Simulation summary

| Formula | Symmetry | Case | Method | Remark | Surface energy [J/m²] |
|---|---|---|---|---|---|
| GaSe | P6<sub>3</sub>/mmc | (11-20) facet, 3.8 Å film | PET-MAD-S 1.6 (machine-learned potential) | - | 0.10 |
| beta-Ge<sub>3</sub>N<sub>4</sub> | - | (0001) facet, 7.7 Å film | PBE+D3 | doubtful: it includes the strain energy of another functional's geometry | 2.15 |